Simulation summary

DFT (r2SCAN) predicts that wurtzite InP (P63mc) (-4.5% biaxial strain in the (10-10) plane) has a strain energy E_s of 44.73 meV/atom and an average in-plane stress (tensile positive) of -6.340 GPa. hybrid DFT (HSE06) gives LaAgAs (P63/mmc) a density of states within about 0.2 eV of the Fermi energy of 0.755 states/eV per atom. r²SCAN+D4 gives As₄Se₃ (R3̄m) a formation energy from the elements of -0.06 eV atom⁻¹. DFT (LDA) gives Pb₃SnSSe₃ (Cm) a calculated energy band gap of 0.34 eV. DFT (PBEsol) gives LaAg₂Au₂In (Imm2) a G_VRH of 32.85 GPa, a polycrystalline Young's modulus (Hill) of 89.14 GPa, a highest Γ-point phonon frequency of the simulation cell of 218.9 cm⁻¹, a Poisson's ratio (Voigt–Reuss–Hill average) of 0.357, a longitudinal sound velocity v_l (polycrystalline) of 3.553 km/s and an aggregate shear-wave velocity V_S of 1.677 km/s. BEEF-vdW predicts that Cr₃Co₄Zn (R3̄m) has a density of states within about 0.2 eV of the Fermi energy of 0.909 states/eV per atom, a DOS spin polarization near E_F of 92.70 % and a maximum local spin moment of 1.418 μB. WC gives RbIrF6 (R-3m) a volume per atom of 17.0 Å³/atom. PET-OMat-S (machine-learned potential) gives ordered Ba₀.₅Ca₁.₅Zn (P4mm) an elastic tensor component C44 of 13.48 GPa, a Poisson's ratio (Voigt–Reuss–Hill average) of 0.223, a longitudinal sound velocity v_l (polycrystalline) of 3.463 km/s, an aggregate shear-wave velocity V_S of 2.068 km/s and a Debye temperature from elastic constants of 211.4 K. hybrid DFT (HSE06) gives BaLaN (P4/nmm) (remark: doubtful: the cell is unstable against strain in DFT) an elastic tensor component C11 of 42.08 GPa, an elastic tensor component C12 of 61.94 GPa, an elastic tensor component C13 of 8.52 GPa, an elastic tensor component C33 of 18.05 GPa and an elastic tensor component C44 of 13.60 GPa. DFT (PBEsol) gives PdPt₅Ag₂ (Immm) (uniaxially strained by -1.6% along [001]) a density of states within about 0.2 eV of the Fermi energy of 0.970 states/eV per atom, a strain energy E_s of 1.828 meV/atom and an applied uniaxial stress (σ > 0 for tension) of -2.287 GPa. DFT (PBEsol) predicts that ScWV₄ (F4̄3m) has a longitudinal sound velocity v_l (polycrystalline) of 4.982 km/s, an aggregate shear-wave velocity V_S of 1.501 km/s and a Debye temperature from elastic constants of 208.0 K. DFT (r2SCAN) gives Zn₃S₂Se (R3m) ((0001) biaxial strain, ε = +4.5%) an a of 4.046 Å, a c of 27.83 Å, a D_calc of 4.284 g/cm^3, an average nearest-neighbor distance ⟨d_NN⟩ of 2.376 Å, a smallest first-neighbour distance of selenium of 2.466 Å and a longest Se bond length in the first coordination shell of 2.469 Å.